DFT results

Task: estimate the MACE-MPA-0 (machine-learned potential) result for the neutral Li interstitial (Li_i) in Zr3HfO8 (No. 25) (24-atom cell, chemical potentials of the pure elements).
Answer: formation energy E_f 0.81 eV

Task: estimate the DFT-PBEsol result for the (100) surface plane of Mg6SiSnGe (No. 44) (4.6 Å thick film).
Answer: IP 3.86 eV

Task: estimate the DFT-PBE result for the (010) surface plane of ZnHgCdTe3 (No. 44) (4.6 Å thick film).
Answer: surface energy γ 0.13 J m⁻²

Task: estimate the DFT-PBEsol result for Pb replacing Sb (Pb_Sb) in SbTe2 (No. 164) (on 1 of 9 sublattice sites).
Answer: N(E) within ~0.4 eV of EF 0.596 states/eV per atom